Simulation summary

PBEsol predicts that Au substituting for Rh in GaLi₂Rh (F4̄3m) (sublattice concentration 1/8) has a N(E) within ~0.4 eV of EF of 0.350 states/eV per atom.